Calculations on MnI2 in No. 164 with PBE+D3 (remark: D3 may have made this false) yield an enthalpy of formation of -0.47 eV atom⁻¹. Measurements on MnI2 (P-3m1) find a formation enthalpy of -59.3 kcal/mol, or -0.857 eV/atom (298 K).